r²SCAN gives Y4ZnC2S (P-6m2, no. 187) a states at the Fermi level of 0.13 per eV per atom.
r²SCAN gives BaSr2Al4 (Immm, no. 71) a states at the Fermi level of 0.72 per eV per atom.
r2SCAN+U predicts that Ba3Cr2NbO9 (P-3m1, no. 164) has a states at the Fermi level of 0.10 per eV per atom.
r²SCAN predicts that Mg2TiPt9 (P4/mmm, no. 123) has a states at the Fermi level of 0.76 per eV per atom.